Simulation summary

Mg5Pt6Al in Immm by PBEsol+SOC => calculated energy gap 0.00 eV
C7H6FN3O4S2 in P1 by HSE06+D3 => unit-cell edge length a 4.862 Å, lattice parameter b 6.184 Å, lattice constant c 8.885 Å, ρ_calc 1.822 g/cm³, mean NN distance 1.227 Å, distance from nitrogen to the closest atom in its first coordination shell 1.015 Å
C4H12I4N2 in P-1 by GGA-PBEsol => lowest ω_opt(Γ) (< 0 if imaginary) 29.13 cm^-1
MoNi in Pm-3m by EAM (force field) (remark: doubtful: the cell is unstable against strain in DFT) => isotropic shear modulus μ (Hill approximation) 83.98 GPa, E_VRH 218.9 GPa, c11 268.4 GPa, c12 144.2 GPa, c44 102.8 GPa, Poisson's ratio (Voigt–Reuss–Hill average) 0.303
CoNi3Si4 in R3, +3% biaxial strain in the (11-20) plane by HSE => calculated energy gap 0.00 eV
CdAg2Cl4 in C2/m, in the unit cell of K2CdCl4 by r²SCAN => calculated smallest direct gap 2.198 eV
LaMnCuP2 in F222 by MACE-MPA-0 (machine-learned potential) => lowest ω_opt(Γ) (< 0 if imaginary) 54.32 cm^-1
LaAlC in Cmcm by HISS => calculated energy gap 0.00 eV
CmPt2 in Fd-3m by r²SCAN => atomic volume 19.1 Å³/atom
Cr10WMo in P-1 by HSE => density of states within about 0.4 eV of the Fermi energy 0.449 states/eV per atom
Zn3Hg3CdTe7 in R3m by WC (remark: doubtful: it includes the strain energy of another functional's geometry) => formation energy per atom -0.20 eV per atom
Hf3TeS5 in P31m by DFT-LDA (remark: doubtful: it includes the strain energy of another functional's geometry) => formation energy per atom -1.53 eV per atom
cadmium hexafluorozirconate in R-3 by GGA-PBEsol (remark: doubtful) => formation energy per atom -3.16 eV per atom
NdCN2F in Cmcm by HSE => highest spin moment of any atom 2.820 μ_B
RhZnTi4 in P4/nmm, uniaxial strain ε = -0.75% along [110] by r²SCAN => atomic volume 15.6 Å³/atom
Mn2GeAl in P4/mmm by GGA-PBEsol => density of states within about 0.2 eV of the Fermi energy 1.028 states/eV per atom, avg. Fermi velocity v_F 2.412 10⁵ m/s, spin polarisation of the electronic states near the Fermi level -81.36 %, isotropic shear modulus μ (Hill approximation) 63.06 GPa, E_VRH 169.6 GPa, c11 225.4 GPa
SnNi2Co2Ge in Pmc21 by r²SCAN => net magnetic moment μ 0.48 μB/atom
La2FePdGe4 in Amm2, spins alternating (100) planes by r²SCAN => density of states within about 0.4 eV of the Fermi energy 0.493 states/eV per atom, highest spin moment of any atom 2.442 μ_B, E − E_FM (reference started ferromagnetic) -60.53 meV per Fe atom
HfSn2F8 in C2/m by HSE06+BSE => binding energy of the first direct exciton 1.201 eV, n at 589 nm including e–h interaction 1.861
SnIn2Cu4Ca in R-3m by r²SCAN => lowest ω_opt(Γ) (< 0 if imaginary) 32.75 cm^-1
Al2Ga5N4As3 in Imm2 by GAM (remark: doubtful: it includes the strain energy of another functional's geometry) => formation energy per atom 0.10 eV per atom
Hg2Cd2MgSe5 in I-4m2, biaxial ε_∥ = +0.8%, (001) plane by revM11 (remark: doubtful: the k-mesh, or the interpolation on it, may be too coarse) => calculated energy gap 6.11 eV
AgH2OCl in Pmma, biaxial ε_∥ = -2%, (001) plane by DD-r2SCANH => calculated energy gap 4.31 eV
Mg5S3Se2 in Immm by evGW0@PBEsol => calculated smallest direct gap 3.251 eV